Computed values

melt-quenched amorphous Si0.91Zr0.09OxNy (N/(N+O) = 0.39) was studied in r²SCAN (remark: a learned potential made the glass), where its static dielectric constant equals 6.448. Within r²SCAN, melt-quenched amorphous Hf0.58La0.34Sr0.08O1.75 (remark: a learned potential made the glass) is found to have a static dielectric constant of 20.956. Within r²SCAN, amorphous Sb34Ge15Se51 (remark: a learned potential made the glass) is found to have a static dielectric constant of 22.524. melt-quenched amorphous Ge48S15Te37 was studied in r²SCAN (remark: a learned potential made the glass), where its static dielectric constant equals 28.588. melt-quenched amorphous Sn0.52Ga0.4Zn0.08O1.72 was studied in r²SCAN (remark: a learned potential made the glass), where its static dielectric constant equals 13.894. Within r²SCAN, melt-quenched amorphous Al0.73Mg0.27O1.365 (remark: a learned potential made the glass) is found to have a static dielectric constant of 8.040. Within r²SCAN, melt-quenched amorphous Hf0.65Al0.35O1.825 (remark: a learned potential made the glass) is found to have a static dielectric constant of 15.302. Within r²SCAN, melt-quenched amorphous Ge32Se21Te47 (remark: a learned potential made the glass) is found to have a static dielectric constant of 19.139. Within r²SCAN, melt-quenched amorphous As21Ga30Se49 (remark: a learned potential made the glass) is found to have a static dielectric constant of 11.307. amorphous Si91B9 oxynitride with 36% N was studied in r²SCAN (remark: a learned potential made the glass), where its static dielectric constant equals 4.936. melt-quenched amorphous Al0.62Si0.31Hf0.07O1.69 was studied in r²SCAN (remark: a learned potential made the glass), where its static dielectric constant equals 7.487. Within r²SCAN, melt-quenched amorphous Ge16Se49Te35 (remark: a learned potential made the glass) is found to have a static dielectric constant of 14.055. melt-quenched amorphous Hf0.53Al0.47O1.765 was studied in r²SCAN (remark: a learned potential made the glass), where its static dielectric constant equals 15.006. melt-quenched amorphous Si0.79B0.13Al0.08O1.895 was studied in r²SCAN (remark: a learned potential made the glass), where its static dielectric constant equals 3.810. amorphous Si91Mg9 oxynitride with 14% N was studied in r²SCAN (remark: a learned potential made the glass), where its static dielectric constant equals 4.725. Within r²SCAN, melt-quenched amorphous Ge31Si39Te30 (remark: a learned potential made the glass) is found to have a static dielectric constant of 19.541.